According to HSE06 + SOC, In0.3125Ga0.6875As0.3125Sb0.6875/Al0.4375Ga0.5625As0.125Sb0.875 on InAs(001) has a hole barrier from the first layer into the second layer of 0.136 eV and a calculated E_g(second layer) of 1.11 eV. According to r2SCAN+rVV10, a tetragonal TiAlN₂(110) [rock salt (100)]/hexagonal LiO(101̄0) junction (remark: this method failed a lab check: work of separation) has a W_sep of 4.18 J/m2. According to r2SCAN+rVV10, P63/mmc La(0001) on P63/mmc CuScO2(10-10) has a shortest interfacial contact distance of 2.33 Å and an interfacial dipole energy of -0.0440 eV. According to r2SCAN+rVV10 with HSE06 band edges, cubic Au(111)/tetragonal Dy₂O₂Te(103) (remark: this method failed a lab check: a barrier's change between two metals on one substrate; 4f levels left out) has a φ_Bn of 0.921 eV and a φ_Bp of 0.747 eV. According to r2SCAN+rVV10, a rhombohedral NaHoS₂(0001)/monoclinic Al₂O₃(100) junction, lattice match 2 has a W_sep of 0.325 J/m2, a shortest interfacial contact distance of 2.38 Å and an interfacial dipole energy of -0.440 eV. At the r2SCAN with HSE06 band edges level, AlGa deposited on amorphous ZrO₂ (remark: a learned potential made the glass; doubtful) shows a φ_Bp of 4.16 eV. At the r2SCAN+rVV10 level, a cubic PdGa(110)/cubic PbTiO₃(110) junction shows a shortest interfacial contact distance of 1.89 Å and an interfacial dipole energy of 1.10 eV. At the r2SCAN+rVV10 level, a cubic K(100)/orthorhombic InGaN₂(010) [wurtzite (10-10)] junction (remark: this method failed a lab check: work of separation) shows a W_sep of 1.14 J/m2. According to HSE06 + SOC, the junction between InP₀.₀₆₂₅As₀.₉₃₇₅ and InP₀.₆₂₅As₀.₃₇₅, (001) orientation, at the in-plane lattice constant of GaAs₀.₂₅Sb₀.₇₅ has an electron barrier from the first layer into the second layer of 0.260 eV, a hole barrier from the first layer into the second layer of 0.256 eV, a calculated E_g(first layer) of 0.373 eV and a calculated E_g(second layer) of 0.890 eV. According to r2SCAN+rVV10, P-4m2 CdZnTe2(100) [zincblende (110)] on Imma MgB7(011) has a W_sep of 1.28 J/m2, a shortest interfacial contact distance of 2.10 Å and an interfacial dipole energy of -0.656 eV. According to r2SCAN+rVV10, bilayer ZrSeS (remark: this method failed a lab check: work of separation) has a work of separation W_sep of 0.278 J/m2. According to r2SCAN+rVV10 with HSE06 band edges, the tetragonal GeO₂(110)/monoclinic SrBiO₃(101̄) interface has a hole barrier from the film into the substrate of -2.03 eV and an electron barrier from the substrate into the film of 0.634 eV. At the r2SCAN+rVV10 with HSE06 band edges level, Immm K2PtS2(011) on Cmcm SnSe(010) shows a hole barrier from the film into the substrate of -0.240 eV and an electron barrier from the substrate into the film of 1.67 eV. At the r2SCAN+rVV10 level, Au(111)/monolayer BiOI shows a work of adhesion W_adh for rigid separation of 0.434 J/m2, a vertical distance between the monolayer and the surface of 3.16 Å, a work function Φ of the contact of 5.27 eV and a change in vacuum level upon adsorption of the 2D material of -0.750 eV. At the r2SCAN+rVV10 level, a hexagonal V₂GaC(0001)/cubic Al(111) junction, lattice match 2 shows a W_sep of 4.96 J/m2, a shortest interfacial contact distance of 2.69 Å and a contact potential difference (CPD) of 0.887 eV. According to HSE06 with r2SCAN's spin-orbit shift, an InOCl/WS₂ heterobilayer has a calculated E_g(bottom layer) of 2.04 eV and a calculated E_g(top layer) of 4.25 eV. According to r2SCAN+rVV10 with HSE06 band edges, a PtO₂/In2Se3-oct heterobilayer has an electron barrier from the bottom layer into the top layer of 0.724 eV. According to r2SCAN+rVV10 with HSE06 band edges, the monoclinic BeP₂(110)/cubic AlSb(110) interface has a hole barrier from the film into the substrate of -0.393 eV and an electron barrier from the substrate into the film of -0.399 eV. At the r2SCAN with HSE06 band edges level, Cu₃Fe deposited on amorphous ZrO₂ (remark: a learned potential made the glass; doubtful) shows a φ_Bp of 3.83 eV. According to r2SCAN+rVV10 with HSE06 band edges, a HfSSe/MoSSe heterobilayer (remark: this method failed a lab check: barrier for holes) has a hole barrier from the bottom layer into the top layer of 0.585 eV. According to r2SCAN+rVV10, an orthorhombic Cu₃Sn(001)/tetragonal CdGeAs₂(110) junction has a shortest interfacial contact distance of 2.55 Å and an interfacial dipole energy of -0.0600 eV. At the r2SCAN+rVV10 level, Pmn21 Cu2MgSiS4(110) on P63/mmc BaAgSb(10-12) shows a W_sep of 0.709 J/m2, a shortest interfacial contact distance of 2.60 Å and an interfacial dipole energy of 0.673 eV. According to r2SCAN+rVV10, a rhombohedral Ni₃S₂(101̄1)/rhombohedral MgAl₂Se₄(0001) junction has a shortest interfacial contact distance of 3.03 Å and an interfacial dipole energy of 0.254 eV. At the r2SCAN+rVV10 level, a hexagonal Cr₂AlC(0001)/tetragonal Cu₂CdSiTe₄(110) junction shows a shortest interfacial contact distance of 2.51 Å and an interfacial dipole energy of 0.0708 eV.